Calculated properties

- the reaction Rh(EtCp)(chd)* → Rh(cyclo[C(CHCH3)CHCHCHCH])(chd)* + H* on Rh(111) precovered with 5.7 NH per nm², 1.57 nm² cell, chd: 1,3-cyclohexadiene: harmonic transition-state theory on RPBE//rev-vdW-DF2 (remark: the barrier may be too high, as the path starts above the reactants' lowest state; may be too fast, as any rise to the separated fragments isn't counted; the reactant is unbound in this method, so this means little) 200 °C forward rate constant, log10(k/s⁻¹) -8.3, 300 °C forward rate constant, log10(k/s⁻¹) -4.5, 400 °C forward rate constant, log10(k/s⁻¹) -1.9
- gas-phase reaction TaCl₄(NiPr₂)⁻ → TaCl₃(NiPr₂) + Cl⁻: ωB97M-V//ωB97X-D3(BJ) (remark: not checked against measurements) E_diss at 0 K 2.07 eV
- adsorbate-free Ru(0001), band of the bend of CH bonded to two C and two Ru (mixed with the skeletal bend at CH bonded to two C and two Ru; bend of CH bonded to two C and Ru; the lower in wavenumber of 2 such; one mode per cell) at the reacting site after the step RuCp2 → Ru(C5H5)* + C5H5*, lateral cell size 1.0 nm²: r2SCAN+rVV10 (remark: the product may have lower forms) assigned motion's contribution to the vibrational band 44 %
- Ir(acac)(CO)₂* → Ir(CO)₂* + acac* (acac = acetylacetonate) on Ir(111) with a preadsorbed C₂H₅ layer of 5.0 per nm², 1.61 nm² cell, acac: acetylacetonate: harmonic transition-state theory on RPBE//rev-vdW-DF2 (remark: DFT didn't follow the whole path; may be too fast, as any rise to the separated fragments isn't counted; the reactant is unbound in this method, so this means little) 200 °C forward rate constant, log10(k/s⁻¹) -31.9, 300 °C forward rate constant, log10(k/s⁻¹) -24.2, 400 °C forward rate constant, log10(k/s⁻¹) -18.9
- MeOH adsorbed on bare ZrN(100), coverage 0.73 per nm², intact: r2SCAN+rVV10 (remark: the program warned about an electronic state) net QTAIM charge of the adsorbate -0.05 e, work function change upon adsorption -0.20 eV
- dimolybdenum carbide (space group Pbcn), V_C–F complex, F adjacent to 4 Mo and 2 C, including the cost of creating the vacancy, HF as F source with H₂ as by-product, elemental reservoir for the removed C: r2SCAN+rVV10 on rescaled r2SCAN geometries (remark: not checked against measurements) E_sol (no ZPE) 3.39 eV, solution energy including r2SCAN zero-point energy 3.36 eV
- monoclinic zirconia, Zr-site Ti paired with Zr-site La, charge 0, spin 1/2, about C1 symmetry, nucleus: O with 1 Ti at 1.89 Å, 1 Zr at 2.14 Å, 1 O at 2.16 Å and 1 La at 2.50 Å, 2.16 Å from the atom with the most spin: DD-PBE0 on HSE06 geometries (remark: a lower, rearranged state exists) isotropic hyperfine parameter a for ¹⁷O -51.8 MHz, ¹⁷O dipolar hyperfine coupling T (A∥ = a_iso + 2T) -53.1 MHz, e²qQ/h for ¹⁷O -4.75 MHz, net spin within the atom's Voronoi cell 0.326 electrons
- CH₃CHCHC(CH₃)O* → CH₃CCHC(CH₃)O* + H* on Al/Cu-terminated θ-CuAl₂(101): harmonic transition-state theory on r2SCAN+rVV10//rev-vdW-DF2 (remark: the same calculation in rev-vdW-DF2 missed its lab check on barriers) 200 °C forward rate constant, log10(k/s⁻¹) 1.4, 300 °C forward rate constant, log10(k/s⁻¹) 3.5, 400 °C forward rate constant, log10(k/s⁻¹) 5.0, log10 of the reaction probability per incident gas molecule at 300 °C 0.0